DFT results

formula, system, theory, remark, result
monoclinic HfO2(-111) after fluorination to a coverage of 18.3 F/nm², "one impact of a neutral 25 eV F atom, incident along the normal, on a line that passes 1.14 Å from F 1.0 Å above the top and 1.30 Å from Hf 0.5 Å below the top, slab at 0 K, at the moment of the greatest force on the projectile", RPBE on r2SCAN geometries, "not checked against measurements; one trajectory, not a mean", "E_pot − E_pot(slab at rest, projectile at ∞) 12.11 eV"
Mo substituting for Si at the (011) twin boundary in C54 TiSi2, "coverage of 0.88 solute atoms per nm², with c the longest axis and a the shortest", LAK + Landauer transport, the same calculation in r2SCAN missed its lab check on pure metals' clean boundaries; may not be converged, excess specific resistance relative to the clean boundary 0.257 fΩ m²; RA 1.07 fΩ m²; mean reflection coefficient for electrons 39.7 %; ballistic Landauer conductance per unit area 0.3709 ×10¹⁵ S/m²
amorphous indium gallium zinc oxide with an atomic ratio of In:Ga:Zn = 1:1:2, "O atom (bonded to 1 In and 2 Zn; 3.13 Å from the defect) at interstitial H (charge -1; as H on metal; nearest metals Zn at 1.7 Å, Zn at 1.7 Å, Zn at 2.7 Å, In at 2.9 Å and Zn at 3.0 Å)", r2SCAN meta-GGA, such values missed their lab check; a learned potential made the glass; usually not the lowest form at this charge, ¹⁷O quadrupole coupling C_Q (eQV_zz/h) 4.94 MHz; EFG asymmetry parameter η 0.61
Pca2_1 Hf0.5Zr0.5O2 (011) slab in vacuum (4 cation layers), "polar c axis, layer-by-layer Hf/Zr ordering, OH⁻ and H⁺ adsorbed on the positive and negative faces respectively, each at 1 per 37 Å²", one-shot HSE06 on r2SCAN+rVV10 orbitals and geometries, this method missed its lab check; sensitive to the arrangement of H; the k-mesh can miss a band edge, ionisation potential from the bulk valence band maximum at the positively polarised face 8.03 eV; bulk-referenced IP on the negative side of the polarization 6.90 eV
atomic N adsorbed on Mo/Si-terminated tetragonal MoSi2(110), -, RPBE//rev-vdW-DF2, the same calculation in rev-vdW-DF2 missed its lab check, "E_f (vs. NH3(g), H2(g)) -0.08 eV"
Ir(111) with 1.0 O per nm² on its terrace, "etch step *IrO + *O → IrO2(g) (the Ir is an adatom, and takes O from the terrace), 1.02 nm² cell", rev-vdW-DF2//r2SCAN+rVV10, not checked against measurements; a higher saddle may lie on the way; the open-shell product is less sure, "maximum energy climb along the path through desorption, from any state to a later one 4.18 eV"
Al(C2H5)(CH3O)* → Al(C2H5)* + CH3O* on Al-terminated Al3Ta(110), -, harmonic transition-state theory on optB88-vdW//rev-vdW-DF2, the same calculation in rev-vdW-DF2 missed its lab check on barriers; the saddle has no imaginary mode on a rigid slab, "lg(k_fwd/s⁻¹) at 200 °C 6.0; lg(k_fwd/s⁻¹) at 300 °C 7.1; lg(k_fwd/s⁻¹) at 400 °C 7.9; log10 k_b (s⁻¹ per site, unit coverages) at 300 °C 12.5"
gas-phase DEA pathway of Cr(PF3)3 with Cr(PF3)2⁻ as the ionic fragment and PF3 as the neutral fragment, -, r2SCAN-D4//ωB97X-D3(BJ), not checked against measurements; a ground state's spin is unsure, thermochemical threshold at 0 K -0.32 eV